Calculated properties

r²SCAN predicts that a V_La⁰ center (8-fold site) in Ga1 In3 La3 (P-1) (28 atoms per supercell, pure elements as reference) has a defect formation enthalpy ΔHf of 2.9 eV.

optB86b-vdW gives a V_Hf⁰ center (11-fold site) in B1 Ge2 Hf6 (P31m) (27 atoms per supercell, pure elements as reference) (remark: doubtful: it includes the strain energy of another functional's geometry) a defect formation enthalpy ΔHf of 3.6 eV.

r2SCAN+D3(BJ)-ATM gives a Po_Sr⁰ center in Mg1 O6 Po1 Sr2 (C2/m) (30 atoms per supercell, pure elements as reference) a defect formation enthalpy ΔHf of 5.6 eV.

MS0 gives a neutral Ca-on-Rb antisite in RbCaCl3 (R3c) (40-atom cell, from the pure elements) (remark: doubtful: it includes the strain energy of another functional's geometry) a defect formation enthalpy ΔHf of 1.9 eV.

r2SCAN+rVV10 predicts that a V_Sc⁰ center (next to 1 Ni, 6 Sc and 7 Zn) in Ni1 Sc6 Zn5 (Cmmm) (36 atoms per supercell, pure elements as reference) (remark: doubtful: it includes the strain energy of another functional's geometry) has a defect formation enthalpy ΔHf of 2.5 eV.

LDA gives a V_Sn⁰ center in C1 Ge5 Si5 Sn1 (Pmm2) (48 atoms per supercell, pure elements as reference) (remark: doubtful: it includes the strain energy of another functional's geometry) a defect formation enthalpy ΔHf of 0.3 eV.

HSE gives a neutral V-on-Si antisite in VSi2 (I4/mmm) (27-atom cell, V-rich) (remark: doubtful: it includes the strain energy of another functional's geometry) a defect formation enthalpy ΔHf of 0.1 eV.

GGA-PBEsol predicts that a V_Pd⁰ center in Ir1 Pd1 Si1 (F-43m) (48 atoms per supercell, pure elements as reference) has a defect formation enthalpy ΔHf of 2.2 eV.

TM gives a V_Pt⁰ center (site 3 of 3) in Ag1 Ca2 Ga3 Pt4 (P-4m2) (40 atoms per supercell, pure elements as reference) (remark: doubtful: it includes the strain energy of another functional's geometry) a defect formation enthalpy ΔHf of 1.0 eV.

r²SCAN predicts that an Au_i⁰ center in Au1 Sr2 Zn3 (Fmmm) (36 atoms per supercell, pure elements as reference) has a defect formation enthalpy ΔHf of 0.2 eV.

HSE predicts that a neutral Co-on-Ru antisite (site 2 of 3) in Ru5CoAl6 (P4/mmm) (24-atom cell, from the pure elements) (remark: doubtful: it includes the strain energy of another functional's geometry) has a defect formation enthalpy ΔHf of 0.9 eV.

SCAN+rVV10 gives a Ti_Ge⁰ center in Ge2 Si1 Ti5 (Fmmm) (32 atoms per supercell, pure elements as reference) (remark: doubtful: it includes the strain energy of another functional's geometry) a defect formation enthalpy ΔHf of 2.5 eV.

GGA-PBEsol gives a V_As⁰ center in As2 Mg2 Pd3 (C2/m) (28 atoms per supercell, pure elements as reference) a defect formation enthalpy ΔHf of 1.3 eV.

LDA gives a Sb_Al⁰ center (next to 3 As and 1 Sb) in Al2 As4 Ga5 Sb3 (P1) (42 atoms per supercell, pure elements as reference) (remark: doubtful: it includes the strain energy of another functional's geometry) a defect formation enthalpy ΔHf of 1.9 eV.

GGA-PBEsol predicts that a Mn_Ti⁰ center (next to 12 Mn and 4 Ti) in Mn3 Ti1 (P3m1) (36-site supercell, μ_Mn at the Mn-rich limit) has a defect formation enthalpy ΔHf of 0.3 eV.

LDA gives a neutral C interstitial in Zr4C3Si (P63/mmc) (64-atom cell, from the pure elements) (remark: doubtful: it includes the strain energy of another functional's geometry) a defect formation enthalpy ΔHf of 1.1 eV.